DFT results

At the DFT-PBEsol level, Ni2B (I4/mcm) (+2.4% uniaxial strain along [001]) shows a lowest optical phonon at the zone centre (negative if imaginary) of 140.4 cm⁻¹.